1. C11b WSi2(110) / 4 atomic planes of bcc Ta(110) / C11b WSi2(110) junction, stacking sequence from the bottom, 3:7:3 surface-cell match, coherency strain at most 1.9%, relative azimuthal rotation of close-packed rows between neighbours 6° then 6°: r²SCAN (remark: an idealized interface) net Bader charge per area of the lower WSi2 -4.0 e/nm², net Bader charge per area of the Ta 8.1 e/nm², net Bader charge per area of the upper WSi2 -4.0 e/nm²
2. C11b WSi2(110) / about 10 Å of melt-quenched TiN / C11b WSi2(110) junction, lowest-E of 3 small models, layers in order from the bottom up, parallel close-packed rows: r²SCAN (remark: a learned potential made the glass) net Bader charge per area of the lower WSi2 -1.1 e/nm², net Bader charge per area of the TiN 2.3 e/nm², net Bader charge per area of the upper WSi2 -1.2 e/nm²
3. the C11b WSi2(110) / one sheet of graphene / C11b WSi2(110) junction, listed from the bottom up, matched at 4:13:4 surface cells, strained by up to 1.2%, each crystal's close-packed rows turned from the last one's by 16° then 16°, taking the sheet's zigzag rows: r2SCAN+rVV10 (remark: an idealized interface; a lower structure may exist) net Bader charge per area of the lower WSi2 0.4 e/nm², net Bader charge per area of the graphene -0.8 e/nm², net Bader charge per area of the upper WSi2 0.4 e/nm²